Sr₂AgZn(010) slab (Amm2), 9.1 Å film
functional: optB88-vdW
remark: doubtful: it includes the strain energy of another functional's geometry
surface energy: 0.86 J/m²

NbVP (P31m), W dopant on a vanadium site, 1 in 9
functional: r²SCAN-L
remark: doubtful: it includes the strain energy of another functional's geometry
substitution energy: 1.06 eV

SnGe₄Se₄Te(11-20) slab (R3m), 4.0 Å film
functional: HSE06
calculated band gap: 1.50 eV

In₂S(10-10) slab (P31m), 5.7 Å film
functional: r2SCAN
mean distance to the nearest neighbour: 2.694 Å
distance between the film's outermost nuclei: 4.157 Å
shortest distance between two atoms: 2.646 Å